Calculated properties

tetragonal ordered MgSe0.5S0.5 [P-4m2], temperature: 300 by r2SCAN → maximum directional lattice thermal conductivity at 300 K from the Boltzmann transport equation with r2SCAN 22.37 W/m·K, κL (avg., isotopically pure, 300 K, r2SCAN-BTE) 22.33 W/m·K, four-phonon contribution to the total scattering rate of heat-carrying phonons at 300 K (BTE, r2SCAN) 10.6 %, phonon mean free path at 50% cumulative lattice thermal conductivity at 300 K (BTE, r2SCAN) 102.9 nm, phononic thermal conductivity κph parallel to the crystallographic a axis at 300 K from the BTE at the r2SCAN level 22.37 W/m·K, r2SCAN lattice thermal conductivity κL in the b direction at 300 K from the phonon Boltzmann equation 22.37 W/m·K
orthorhombic IrAsS [Pca21], temperature: 300 by r2SCAN+rVV10 → maximum directional lattice thermal conductivity at 300 K from the Boltzmann transport equation with r2SCAN 40.67 W/m·K, κL (avg., isotopically pure, 300 K, r2SCAN-BTE) 39.25 W/m·K, four-phonon contribution to the total scattering rate of heat-carrying phonons at 300 K (BTE, r2SCAN) 2.1 %, phonon mean free path at 50% cumulative lattice thermal conductivity at 300 K (BTE, r2SCAN) 213.4 nm, phononic thermal conductivity κph parallel to the crystallographic a axis at 300 K from the BTE at the r2SCAN level 39.14 W/m·K, r2SCAN lattice thermal conductivity κL in the b direction at 300 K from the phonon Boltzmann equation 36.65 W/m·K
orthorhombic Li2Si3O7 [Cmc21], temperature: 300 by r2SCAN → maximum directional lattice thermal conductivity at 300 K from the Boltzmann transport equation with r2SCAN 4.53 W/m·K, κL (avg., isotopically pure, 300 K, r2SCAN-BTE) 3.64 W/m·K, four-phonon contribution to the total scattering rate of heat-carrying phonons at 300 K (BTE, r2SCAN) 25.0 %, phonon mean free path at 50% cumulative lattice thermal conductivity at 300 K (BTE, r2SCAN) 10.4 nm, phononic thermal conductivity κph parallel to the crystallographic a axis at 300 K from the BTE at the r2SCAN level 3.18 W/m·K, r2SCAN lattice thermal conductivity κL in the b direction at 300 K from the phonon Boltzmann equation 3.14 W/m·K
cubic CaSnN2 [Fd-3m], temperature: 300 by r2SCAN → maximum directional lattice thermal conductivity at 300 K from the Boltzmann transport equation with r2SCAN 12.98 W/m·K, κL (avg., isotopically pure, 300 K, r2SCAN-BTE) 13.36 W/m·K, four-phonon contribution to the total scattering rate of heat-carrying phonons at 300 K (BTE, r2SCAN) 3.8 %, phonon mean free path at 50% cumulative lattice thermal conductivity at 300 K (BTE, r2SCAN) 69.0 nm, phononic thermal conductivity κph parallel to the crystallographic a axis at 300 K from the BTE at the r2SCAN level 12.98 W/m·K, r2SCAN lattice thermal conductivity κL in the b direction at 300 K from the phonon Boltzmann equation 12.98 W/m·K